- Ge7V10 in P-31m, neutral vanadium-on-Ge antisite (6-fold site), 34-atom supercell: r²SCAN mean outward NN displacement Δr around the defect -0.009 Å, max. displacement of host atoms 0.049 Å
- Al2Ti in I4/mmm, neutral Ti-on-Al antisite, 27-atom supercell: r²SCAN mean outward NN displacement Δr around the defect -0.012 Å, max. displacement of host atoms 0.046 Å
- Si3C2Ge in Pmn21, neutral Si-on-Ge antisite, 24-atom cell: r²SCAN mean outward NN displacement Δr around the defect -0.040 Å, max. displacement of host atoms 0.043 Å
- K2HN3C3O3 in Cmcm, neutral C vacancy defect (site 1 of 2), 24-atom supercell: HSE06 mean outward NN displacement Δr around the defect -0.491 Å, max. displacement of host atoms 1.679 Å
- HfMgSc2 in R-3m, neutral Mg vacancy defect, 36-atom supercell: r²SCAN mean outward NN displacement Δr around the defect 0.002 Å, max. displacement of host atoms 0.037 Å
- Pd4Ti3 in R-3, neutral Ti-on-Pd antisite (14-fold site), 28-atom supercell: r²SCAN mean outward NN displacement Δr around the defect -0.011 Å, max. displacement of host atoms 0.357 Å
- Al3N7Sc3Y in Cm, neutral Al vacancy defect (site 3 of 3), 42-atom supercell: r²SCAN mean outward NN displacement Δr around the defect 0.200 Å, max. displacement of host atoms 0.431 Å
- Al8Cu4Zr in Immm, neutral Cu vacancy defect, 26-atom supercell: r²SCAN mean outward NN displacement Δr around the defect -0.038 Å, max. displacement of host atoms 0.076 Å
- CoMoRu5W in Amm2, neutral W-on-Co antisite, 32-atom supercell: r²SCAN mean outward NN displacement Δr around the defect 0.047 Å, max. displacement of host atoms 0.115 Å
- As3Sc8SiTe4 in R-3m, neutral Si-on-Te antisite (site 2 of 2), 32-atom supercell: r²SCAN mean outward NN displacement Δr around the defect -0.213 Å, max. displacement of host atoms 0.237 Å
- Mg3Pd12Al in P4/mmm, neutral Pd vacancy (site 4 of 5), 32-atom cell: r²SCAN mean outward NN displacement Δr around the defect -0.038 Å, max. displacement of host atoms 0.077 Å
- HfIr6Si4 in P-6m2, neutral Ir vacancy defect (11-fold site), 33-atom supercell: r²SCAN mean outward NN displacement Δr around the defect -0.054 Å, max. displacement of host atoms 0.235 Å
- AsHg2K2Sb in P3m1, neutral As-on-Sb antisite, 24-atom supercell: PBEsol mean outward NN displacement Δr around the defect -0.121 Å, max. displacement of host atoms 0.145 Å
- HfNi4Zr in F-43m, neutral Hf vacancy defect, 24-atom supercell: r²SCAN mean outward NN displacement Δr around the defect -0.059 Å, max. displacement of host atoms 0.515 Å
- Hf4Ir3Cu in Pmm2, neutral Ir vacancy (site 1 of 3), 32-atom cell: r²SCAN mean outward NN displacement Δr around the defect -0.012 Å, max. displacement of host atoms 0.147 Å
- GaN2SnZr4 in P-6m2, neutral Ga-on-Zr antisite (site 1 of 2), 32-atom supercell: r²SCAN mean outward NN displacement Δr around the defect 0.181 Å, max. displacement of host atoms 0.182 Å
- Sc3CoIn2 in P4/mmm, neutral Co vacancy, 24-atom cell: r²SCAN mean outward NN displacement Δr around the defect -0.029 Å, max. displacement of host atoms 0.031 Å
- Sr2PtZn3Ge4 in P-4m2, neutral Zn vacancy (5-fold site), 30-atom cell: r²SCAN mean outward NN displacement Δr around the defect -0.093 Å, max. displacement of host atoms 0.324 Å
- Nb2Ru6TaTi3 in P-3m1, neutral Ti vacancy defect (site 2 of 2), 36-atom supercell: r²SCAN mean outward NN displacement Δr around the defect 0.007 Å, max. displacement of host atoms 0.069 Å
- O8Rb in P4/mmm, neutral O vacancy defect, 36-atom supercell: r2SCAN+D3(BJ) mean outward NN displacement Δr around the defect -0.050 Å, max. displacement of host atoms 0.850 Å
- TiTaRuCo5 in Pmm2, neutral Co vacancy (site 5 of 5), 32-atom cell: r²SCAN mean outward NN displacement Δr around the defect -0.037 Å, max. displacement of host atoms 0.114 Å
- Ag2GePd6 in P-62m, neutral Ge-on-Ag antisite, 27-atom supercell: r²SCAN mean outward NN displacement Δr around the defect -0.065 Å, max. displacement of host atoms 0.135 Å
- HfN6Ti5 in P4/mmm, neutral Ti-on-Hf antisite, 48-atom supercell: r²SCAN mean outward NN displacement Δr around the defect -0.032 Å, max. displacement of host atoms 0.045 Å
- AgLaPdSn2 in P4/nmm, neutral Pd vacancy defect, 30-atom supercell: r²SCAN mean outward NN displacement Δr around the defect -0.190 Å, max. displacement of host atoms 0.344 Å
- Pt9Sn2Zn in P4/mmm, neutral Sn-on-Pt antisite (site 4 of 4), 24-atom supercell: r²SCAN mean outward NN displacement Δr around the defect 0.038 Å, max. displacement of host atoms 0.235 Å
- Ag4Au5Zn4 in P-1, neutral Au vacancy defect (next to 8 Au and 4 Zn), 26-atom supercell: r²SCAN mean outward NN displacement Δr around the defect -0.082 Å, max. displacement of host atoms 0.189 Å
- Ca3Pd4Sr in P4/mmm, neutral Sr vacancy defect, 32-atom supercell: r²SCAN mean outward NN displacement Δr around the defect 0.097 Å, max. displacement of host atoms 0.338 Å
- Nb14VPt in P4/mmm, neutral Pt-on-Nb antisite (site 2 of 5), 32-atom cell: r²SCAN mean outward NN displacement Δr around the defect -0.015 Å, max. displacement of host atoms 0.071 Å
- Mg3Pb5S7Se in Cm, neutral S vacancy (site 5 of 7), 48-atom cell: r²SCAN mean outward NN displacement Δr around the defect 0.297 Å, max. displacement of host atoms 0.317 Å
- GaIrS in Pmn2_1, neutral S-on-Ir antisite, 24-atom supercell: r²SCAN (remark: doubtful: the result may have an error that comes from the set-up or the analysis) mean outward NN displacement Δr around the defect 0.103 Å
- NbO8Ru2W in Pmmm, neutral O vacancy defect (next to 2 Ru and 1 W), 36-atom supercell: r²SCAN mean outward NN displacement Δr around the defect 0.020 Å, max. displacement of host atoms 0.176 Å
- AgAtCa2O6 in R3, neutral Ag vacancy defect, 40-atom supercell: r²SCAN mean outward NN displacement Δr around the defect 0.057 Å, max. displacement of host atoms 0.288 Å